DFT results

We ran r2SCAN+rVV10 on the reaction Y(acac)* + 2 F* → Y vacancy + YF2(acac)(g) at a top Y atom (originally bonded to 8 F) on (010)-oriented YF3 surface (cell area 1.66 nm²) (remark: not checked against measurements) and found that its energy to desorb the etch product is 5.83 eV. We ran r2SCAN+rVV10 on the etch step F2(g) → F (on a further Si) + F (on its neighbour Si and a further Si), with the surface's Si-Si parted (the first reaction of F2 near the Si-Si back bond of (*Si)3SiF) on Si(111) with one F on each top Si atom (cell area 1.15 nm²) (remark: this method missed its lab check on barriers; another bond may react more easily) and found that its activation energy from the adsorbed state is 0.20 eV, its saddle-point energy relative to the separated reactants is 0.08 eV, its transition-state energy relative to the final state, ETS − EFS is 5.80 eV and its overall barrier (largest rise from any state to a later one) is 0.20 eV.